Formula	System	Functional	Remark	¹⁷O C_Q [MHz]
amorphous oxide with a metal composition of In:Ga:Zn = 2:1:1	O atom (bonded to 2 In, 1 Ga and 1 Zn; 3.92 Å from the defect) at interstitial H (charge -1; as a hydroxyl; nearest metals Ga at 2.4 Å, Zn at 2.5 Å, In at 2.6 Å, Zn at 2.7 Å and Ga at 3.1 Å)	HSE06 on r²SCAN geometries	such values missed their lab check; a learned potential made the glass; metals trap two of the electrons, and in HSE06 such forms are almost never as stable as charge +1; includes a lasting rearrangement of the glass	3.85